DFT results

According to HSE06 hybrid DFT, tetragonal Ag₄Al₅ in I4/mmm, No. 139 has an electronic density of states near the Fermi level (within about 0.2 eV) of 0.301 states/eV per atom.

At the HSE06 hybrid DFT level, the rhombohedral LaNi₂Ga (101̄0) surface in R3̄m, No. 166 (t_film = 12.0 Å) (remark: doubtful: it includes the strain energy of another functional's geometry) shows an E_surf of 1.5 J m-2.

According to r2SCAN+SOC, the (0001) surface of Ru5Ni2 in R-3m (14.8 Å film) (remark: doubtful: it includes the strain energy of another functional's geometry) has an E_surf of 2.8 J m-2.

According to SG4, tetragonal Au₇CuAl₂ in I4/mmm, No. 139 (remark: doubtful: it includes the strain energy of another functional's geometry) has a formation energy per atom of -0.1 eV/atom.

At the HSE03 level, a thin film exposing the (101̄0) face of Fe₃Sn (approximately 9 Å thick) shows a calculated band-gap energy of 0.0 eV.

At the PET-OMat-S+D3(BJ) (machine-learned potential) level, La2FeCoO6 in R-3 shows a mean atomic volume of 12 Å3/atom.

According to PET-MAD-S 1.6 (machine-learned potential), the tetragonal MgZn₂Al₂ (100) surface in I4/mmm, No. 139 (t_film = 9.7 Å) has an E_surf of 1.1 J m-2.

At the r2SCAN meta-GGA level, the monoclinic Nb₂Te₃ (010) surface in P2₁/m, No. 11 (t_film = 3.6 Å) shows an average nearest-neighbor distance ⟨dNN⟩ of 2.721 angstrom, a separation of the film's two opposite outermost atomic planes of 3.642 angstrom and a minimum interatomic distance of 2.683 angstrom.

According to DFT-LDA, the monoclinic ScAgF₄ (010) surface in P2₁/c, No. 14 (t_film = 7.8 Å) (remark: doubtful: it includes the strain energy of another functional's geometry) has an E_surf of 0.8 J m-2.

According to optB86b-vdW, FeB-type ZrGe has an electronic density of states near the Fermi level (within about 0.2 eV) of 0.252 states/eV per atom.

At the r2SCAN meta-GGA level, the orthorhombic Co₂PtNi₃ (010) surface in Amm2, No. 38 (t_film = 3.9 Å) shows a magnetic moment per atom of 1.2 μ_B/atom.

At the SG4 level, the rhombohedral CaSbF₆ (101̄0) surface in R3̄, No. 148 (t_film = 8.7 Å) (remark: doubtful: it includes the strain energy of another functional's geometry) shows an E_surf of 0.1 J m-2.

According to r2SCAN+D3(BJ)-ATM, Sr4RuGaO8 in Cmmm (remark: not the ground state) has a highest spin moment of any atom of 1.711 μB.

According to DFT (PBEsol), Y2Au2Zn2Hg in C2/m has a formation energy per atom of -0.6 eV/atom.

According to PBEsol+DMFT, orthorhombic CrFe₄Al₆ in Immm, No. 71 has a largest lasting magnetic moment of any d shell in the paramagnetic regime of 3.358 μB and a largest instantaneous d-shell moment m_inst of 3.595 μB.

At the r2SCAN meta-GGA level, the (010) surface of CaTi2WO8 in C2/m (9.6 Å film) shows a valence band maximum below the vacuum level of 7.3 eV.

According to rVV10, a neutral missing S atom (v_S) (site 2 of 3) in trigonal ZrSnS₃Te in P3m1, No. 156 (24-atom simulation cell) has an electronic density of states near the Fermi level (within about 0.4 eV) of 0.228 states/eV per atom.

At the DFT (PBEsol) level, rock-salt CrN (remark: not the ground state) shows a unit-cell edge length a of 4.052 angstrom. As measured, it has a = 4.15 Å (cubic, 298 K).

According to r2SCAN meta-GGA, Al on the Fe site (Al_Fe) (site 1 of 2) in monoclinic Cs₇Fe₄F₁₅ in P2₁/c, No. 14 (1 in every 8 substituted) has an energy of substitution of -3.1 eV.

At the r2SCAN meta-GGA level, a thin film exposing the (110) face of Ti₄AgZn (thickness ≈ 8 Å, Au substituted for the outermost Ag) (remark: doubtful: the cells may be in different spin or electronic states, so their differences needn't come from the stated change) shows a vacuum work function of 4.0 eV.

According to HSE06 hybrid DFT, orthorhombic MgCd₃O₄ in Cmmm, No. 65 has a calculated band-gap energy of 1.3 eV.

According to DFT (PBEsol), a neutral missing Mg atom (v_Mg) in tetragonal MgZrGa₆ in P4/mmm, No. 123 (relative to the pure elements, supercell of 32 atoms) (remark: doubtful) has a formation enthalpy of 0.3 eV.

According to DFT (PBEsol), Ni on the Fe site (Ni_Fe) in cubic Ta₂CrFe in Fm3̄m, No. 225 (1 in every 8 substituted) has an energy of substitution of 0.5 eV.

At the DFT (PBEsol) level, a thin film exposing the (101) face of Pt₄Au (t_film ≈ 10 Å, surface ∥ parent {531}_cubic) shows an electronic density of states near the Fermi level (within about 0.2 eV) of 1.595 states/eV per atom.

At the r2SCAN meta-GGA level, a (010) film of TiPt2 (about 8 Å thick) shows a calculated band-gap energy of 0.0 eV.

At the DFT-LDA level, the tetragonal V₈Sn (101) surface in I4/mmm, No. 139 (t_film = 11.5 Å) (remark: doubtful: it includes the strain energy of another functional's geometry) shows an E_surf of 2.6 J m-2.

According to r2SCAN meta-GGA, MnFe6Ga6 in Immm has an electronic density of states near the Fermi level (within about 0.4 eV) of 0.409 states/eV per atom, a spin polarization near the Fermi level of -14.43 % and a highest spin moment of any atom of 3.945 μB.

According to HSEsol, the rhombohedral Mg₄PdAu₂ (0001) surface in R3̄m, No. 166 (t_film = 14.6 Å) has a vacuum work function of 3.5 eV.

According to DFT (PBEsol), the (100) surface of SrAgZnSi2 in I-4m2 (8.5 Å film) has an E_surf of 1.1 J m-2.

At the r2SCAN meta-GGA level, a neutral missing In atom (v_In) (site 2 of 2) in triclinic InAl₂As₃ in P1, No. 1 (24-atom simulation cell) shows a calculated largest gap near EF of 1.244 eV and a calculated occupied-unoccupied gap of 0.000 eV.

According to r2SCAN+rVV10, trigonal Fe₇Co₂ in P3̄m1, No. 164 has a magnetic moment per atom of 2.4 μ_B/atom.

At the r2SCAN meta-GGA level, a neutral missing Cl atom (v_Cl) (site 2 of 2) in rhombohedral RbYTl₂Cl₆ in R3, No. 146 (30-atom simulation cell) shows a maximum change in position of a host atom of 1.867 angstrom.